## gas-phase dissociation CoCp(CO)(thf)⁺ → Co(CO)(thf) + Cp⁺, thf: tetrahydrofuran
ωB97M-V//ωB97X-D3(BJ) results
remark: not checked against measurements
energy change on dissociation at 0 K: 5.60 eV

## the gas-phase dissociation WO2(OtBu)2⁻ → WO2(OtBu) + OtBu⁻
ωB97M-V//ωB97X-D3(BJ) results
remark: not checked against measurements
energy change on dissociation at 0 K: 3.86 eV

## dissociation of gaseous TaCl4(NiPr2)⁻ into TaCl4 and NiPr2⁻
ωB97M-V//ωB97X-D3(BJ) results
remark: not checked against measurements
energy change on dissociation at 0 K: 4.53 eV

## gas-phase dissociation CuCl(NCMe)⁻ (rearranged) → CuCl⁻ + MeCN, NCMe: acetonitrile
ωB97M-V//ωB97X-D3(BJ) results
remark: not checked against measurements; the ion may have a lower form
energy change on dissociation at 0 K: 0.89 eV

## the gas-phase dissociation Ir(iPr-amd)(C2H4)⁺ → Ir(C2H4)⁺ + iPr-amd, iPr-amd: N,N'-diisopropylacetamidinato
ωB97M-V//ωB97X-D3(BJ) results
remark: not checked against measurements
energy change on dissociation at 0 K: 5.10 eV

## gas-phase dissociation Pt(MeCp)Me2(NH2)⁻ (rearranged) → PtMe2(NH2)⁻ + MeCp
ωB97M-V//ωB97X-D3(BJ) results
remark: not checked against measurements
energy change on dissociation at 0 K: 1.49 eV

## the gas-phase dissociation YCl3(py)⁻ → YCl2(py) + Cl⁻, py: pyridine
ωB97M-V//ωB97X-D3(BJ) results
remark: not checked against measurements
energy change on dissociation at 0 K: 3.08 eV

## the gas-phase dissociation SnCl(NMe2)⁺ → SnCl + NMe2⁺ (rearranged)
ωB97M-V//ωB97X-D3(BJ) results
remark: not checked against measurements; a structure keeps a stray imaginary mode
energy change on dissociation at 0 K: 0.63 eV

## gas-phase dissociation VCpF⁺ → VCp + F⁺
ωB97M-V//ωB97X-D3(BJ) results
remark: not checked against measurements
energy change on dissociation at 0 K: 16.86 eV

## gas-phase dissociation Pt(CO)2(py)⁺ → Pt(CO)2⁺ + pyridine, py: pyridine
ωB97M-V//ωB97X-D3(BJ) results
remark: not checked against measurements; far from the other functionals
energy change on dissociation at 0 K: 2.38 eV

## gas-phase dissociation ScEt2(OH)⁻ (rearranged) → ScEt2 + OH⁻
ωB97M-V//ωB97X-D3(BJ) results
remark: not checked against measurements
energy change on dissociation at 0 K: 4.22 eV

## gas-phase dissociation CoCp(CO)(OH2)⁻ (in loosely held pieces) → CoCp(OH2)⁻ (rearranged) + CO
ωB97M-V//ωB97X-D3(BJ) results
remark: not checked against measurements; spin-contaminated
energy change on dissociation at 0 K: 0.83 eV

## gas-phase dissociation Se(tBu)2⁺ → Se(tBu)⁺ + tBu
ωB97M-V//ωB97X-D3(BJ) results
remark: not checked against measurements
energy change on dissociation at 0 K: 3.08 eV

## gas-phase dissociation Ni(CO)2(NCMe)⁺ (rearranged) → Ni(CO)(NCMe) + CO⁺, NCMe: acetonitrile
ωB97M-V//ωB97X-D3(BJ) results
remark: not checked against measurements; unsure, as CCSD(T) disagrees; the double hybrid and the other functionals disagree
energy change on dissociation at 0 K: 9.10 eV

## the gas-phase dissociation Y(NH2)(NMe2)2⁺ → Y(NH2)(NMe2)⁺ + NMe2
ωB97M-V//ωB97X-D3(BJ) results
remark: not checked against measurements
energy change on dissociation at 0 K: 1.87 eV

## gas-phase dissociation AlMe2(NC4H8)⁻ → AlMe2⁻ + NC4H8, ligand: pyrrolidino
ωB97M-V//ωB97X-D3(BJ) results
remark: not checked against measurements; the ion is at best metastable
energy change on dissociation at 0 K: 2.88 eV

## gas-phase dissociation LaCl2(NEt2)⁻ → LaCl2⁻ + NEt2
ωB97M-V//ωB97X-D3(BJ) results
remark: not checked against measurements
energy change on dissociation at 0 K: 3.37 eV

## the gas-phase dissociation Ge(hmds)(OH)⁻ → Ge(OH)⁻ + hmds, hmds: bis(trimethylsilyl)amido
ωB97M-V//ωB97X-D3(BJ) results
remark: not checked against measurements
energy change on dissociation at 0 K: 3.81 eV

## gas-phase dissociation GeH3(hmds)⁻ → GeH3 + hmds⁻, hmds: bis(trimethylsilyl)amido
ωB97M-V//ωB97X-D3(BJ) results
remark: not checked against measurements; the ion is at best metastable
energy change on dissociation at 0 K: 0.68 eV

## the gas-phase dissociation Pt(NH2)(acac)⁻ → Pt(NH2) + acac⁻, acac: acetylacetonato
ωB97M-V//ωB97X-D3(BJ) results
remark: not checked against measurements
energy change on dissociation at 0 K: 1.90 eV

## the gas-phase dissociation TeMe(OtBu)⁺ → Te(OtBu)⁺ + CH3
ωB97M-V//ωB97X-D3(BJ) results
remark: not checked against measurements
energy change on dissociation at 0 K: 2.71 eV

## gas-phase dissociation Ti(SiMe3)(OMe)3⁻ → Ti(OMe)3 + SiMe3⁻
ωB97M-V//ωB97X-D3(BJ) results
remark: not checked against measurements
energy change on dissociation at 0 K: 1.80 eV

## gas-phase dissociation YCl2(NHtBu)⁺ (rearranged) → YCl(NHtBu) + Cl⁺
ωB97M-V//ωB97X-D3(BJ) results
remark: not checked against measurements
energy change on dissociation at 0 K: 10.43 eV

## gas-phase dissociation Ti(OMe)4(OMe2)⁻ → Ti(OMe)3(OMe2)⁻ (as loosely held pieces) + OCH3
ωB97M-V//ωB97X-D3(BJ) results
remark: not checked against measurements
energy change on dissociation at 0 K: 4.36 eV

## the gas-phase dissociation Sc(NH2)(OEt)2⁻ → Sc(OEt)2 + NH2⁻
ωB97M-V//ωB97X-D3(BJ) results
remark: not checked against measurements
energy change on dissociation at 0 K: 3.71 eV